When Mn3FeAl4 in I4/mmm is calculated with r²SCAN, the volume is 13.6 Å³/atom.

We ran r²SCAN on Ca2ZnSi in P21/m and found that its net moment is 0.00 μB/atom.

When InZr2Te4 in P2/m is calculated with the RPA on formation and cohesion (on r2SCAN's orbitals) (remark: from fcc In and hcp Zr), the formation energy by the RPA is -0.83 eV per atom.

When Cr3GaN in P-4m2 (wavelength: 633, thickness: 10) is calculated with r²SCAN, the yellowness b* is 1, the chroma C* is 4, the share of sunlight that a flat surface absorbs is 50 %, the transmittance of daylight through a film 10 nm thick is 29 %, the width of the hyperbolic range of photon energy is 0.00 eV and the contrast of the reflectance between polarisations at 633 nm is 1 points.

When Fe7Ni3 in P4/mmm (j: 1.0, double counting: fixed, bands: pbesol, kelvin: 600) is calculated with PBEsol+DMFT at 600 K with J = 1 eV and a fixed double counting, paramagnetic, the paramagnet's gap by DMFT is 0.0 eV, the paramagnet's largest lasting local moment along one axis by DMFT is 2.46 μB and the largest instantaneous local moment along one axis by DMFT is 2.729 μB.

When Ti3AlC4 in Pm-3m is calculated with r²SCAN, the volume is 10.0 Å³/atom.

We ran r2SCAN+rVV10 on the (10-1) surface of Tl2BiSbTe4 in P2/m and found that its surface energy is 0.34 J/m2.

We ran r²SCAN on CuNi3O6 in Cmmm and found that its density is 6.13 g/cm³, its energy above competing phases is 37 meV/atom, its cohesive energy is 4.42 eV/atom and its states at Fermi level is 0.16 per eV per atom.

We ran HSE on CsCOF3 in P21/c and found that its calculated band gap is 8.01 eV.

When NaSi2N3 in Cmc21 is calculated with r²SCAN, the energy of formation is -1.22 eV/atom.

When Mn2ZnGa in P4/mmm is calculated with r2SCAN+DMFT at 600 K with a fixed double counting, paramagnetic, the paramagnet's gap by DMFT is 0.0 eV, the largest instantaneous local moment along one axis by DMFT is 3.27 μB and the paramagnet's largest lasting local moment along one axis by DMFT is 2.99 μB.

We ran r2SCAN+U+rVV10 on MnVOF5·4H2O in P21 and found that its shear modulus is 18 GPa and its Young's modulus is 42 GPa.